Computed values

We ran GGA-PBEsol on Fe4TiZr (F-43m) (remark: doubtful) and found that its total magnetic moment per atom is 0.92 μ_B/atom.
We ran HISS on ScK2SbTe4 (P2/m) and found that its calculated band gap Eg is 1.83 eV.
When ZrZn3 (P63/mmc) is calculated with HSE06 hybrid DFT, the calculated band gap Eg is 0.00 eV.
We ran r2SCAN meta-GGA on CdAsO2Cl (P2_1/m) and found that its average volume per atom is 17.0 Å3/atom.